Computed values

Task: estimate the r²SCAN+rVV10 result for C2/m TaAs2(10-1) on Fm-3m TaN(100), fit 2.
Answer: work per unit area to separate the interface into two free surfaces 1.56 J/m², shortest nearest-neighbor distance across the interface 2.55 Å and contact potential difference 1.82 eV

Q: What does r²SCAN+rVV10 give for HoMg(110) [Pm-3m] grown on RuO2(110) [P4_2/mnm]?
A: The work per unit area to separate the interface into two free surfaces is 5.39 J/m², the shortest nearest-neighbor distance across the interface is 1.94 Å and the contact potential difference is -1.66 eV.

Task: estimate the r²SCAN+rVV10 result for I4/mmm In(110) on P6222 NbSi2(0001), fit 4.
Answer: work per unit area to separate the interface into two free surfaces 1.81 J/m², shortest nearest-neighbor distance across the interface 2.70 Å and contact potential difference 0.0292 eV

Q: What does r²SCAN+rVV10 give for Gd2O3(110) [Ia-3] grown on BaSrTi2O6(100) [I4mm] [perovskite (110)]?
A: The work per unit area to separate the interface into two free surfaces is 1.31 J/m², the shortest nearest-neighbor distance across the interface is 2.23 Å and the interface dipole barrier is -1.18 eV.

Task: estimate the r²SCAN+rVV10 result for La2SiO5(10-1) [P2_1/c] grown on CaO(100) [Fm-3m], fit 2.
Answer: work per unit area to separate the interface into two free surfaces 0.658 J/m², shortest nearest-neighbor distance across the interface 2.33 Å and interface dipole barrier 0.986 eV

Q: What does r²SCAN+rVV10 give for Pt(111) [Fm-3m] grown on As2Te3(100) [C2/m] (remark: this method failed a lab check: work of separation)?
A: The work per unit area to separate the interface into two free surfaces is 2.03 J/m².

Task: estimate the r²SCAN+rVV10 result for Na(100) [Im-3m] grown on CoGa(110) [Pm-3m].
Answer: work per unit area to separate the interface into two free surfaces 1.29 J/m², shortest nearest-neighbor distance across the interface 2.66 Å and contact potential difference -2.37 eV

Task: estimate the r²SCAN+rVV10 result for MgAs4(100) [P4_12_12] grown on BaTiO3(11-20) [R3m].
Answer: work per unit area to separate the interface into two free surfaces 0.715 J/m², shortest nearest-neighbor distance across the interface 2.07 Å and interface dipole barrier 0.585 eV

Task: estimate the r²SCAN+rVV10 result for LaN(100) [Fm-3m] grown on BaTiO3(100) [Amm2].
Answer: work per unit area to separate the interface into two free surfaces 1.78 J/m² and shortest nearest-neighbor distance across the interface 1.94 Å

Task: estimate the r²SCAN+rVV10 result for CaSnF6(01-12) [R-3] grown on MoSe2(0001) [P6_3/mmc].
Answer: work per unit area to separate the interface into two free surfaces 0.257 J/m², shortest nearest-neighbor distance across the interface 3.02 Å and interface dipole barrier 0.0721 eV

Q: What does r²SCAN+rVV10 give for Im-3m Li(110) on I4/mmm Mn3Ga(100), fit 2?
A: The work per unit area to separate the interface into two free surfaces is 1.92 J/m², the shortest nearest-neighbor distance across the interface is 2.65 Å and the contact potential difference is -1.20 eV.

Q: What does r²SCAN+rVV10 give for K2MgH4(001) [I4/mmm] grown on Ge(100) [Fd-3m]?
A: The work per unit area to separate the interface into two free surfaces is 0.967 J/m², the shortest nearest-neighbor distance across the interface is 1.84 Å and the interface dipole barrier is -4.07 eV.